* AgIrLa2 [P4/mmm, no. 123]: GGA-PBEsol (remark: without LO-TO splitting) highest optical phonon frequency at Γ 150 cm⁻¹
* Ge2HfO8Sn [Cmmm, no. 65]: PET-MAD-S 1.6 (machine-learned potential) (remark: without LO-TO splitting) highest optical phonon frequency at Γ 822 cm⁻¹